| formula | space group | theory | electron Fröhlich coupling constant | conduction-band polaron binding energy [meV] | e⁻ polaron eff. mass [m_e] | Fröhlich coupling constant α for holes | polaron binding energy Ep (holes) [meV] | averaged LO-phonon energy ELO [meV] |
|---|---|---|---|---|---|---|---|---|
| Lu2ZnO4 | C2/m | r2SCAN | 2.06 | 126 | 0.76 | 3.99 | 251 | 60 |